Calculated properties

| crystal | space group | system | method | result |
|---|---|---|---|---|
| PbZrO3 | Amm2 | -1.5% uniaxial strain along [010] | HSE06@PBE | theoretical direct gap Eg,dir 3.925 eV |
| silicon(IV) sulfide | P4_2/mnm | - | optB88-vdW | theoretical bandgap energy 0.00 eV |
| Be4TeSe3 | P-43m | - | GLLB-SC | me* 0.33 m_e |
| WTi2Ge6 | C222 | +3% biaxial strain in (001), no Poisson relaxation | r2SCAN+rVV10 | near-Fermi-level density of states (DOS, window half-width ≈ 0.2 eV) 0.309 states/eV per atom |